Calculated properties

r²SCAN predicts that Fe4CoGe (P4/mmm) (remark: the magnetic order is undecided) has a magnetization M of 2.04 μB per atom.
r²SCAN gives Cu2ZnGeTe2S2 (#5) a magnetization M of 0.00 μB per atom.
r²SCAN gives mercury(II) hydroxide fluoride (#19) a magnetization M of 0.00 μB per atom.
r2SCAN+U predicts that alpha-quartz BeF2 (P3121) has a magnetization M of 0.00 μB per atom.
r2SCAN+rVV10 predicts that Ba2Mg(BO3)2 (#166) has a magnetization M of 0.00 μB per atom.
r²SCAN gives orthorhombic CaZrO3 (Pnma) a magnetization M of 0.00 μB per atom.
r²SCAN predicts that TiVN (#157) has a magnetization M of 0.00 μB per atom.
r²SCAN predicts that Cd3BeSe4 (P-43m) has a magnetization M of 0.00 μB per atom.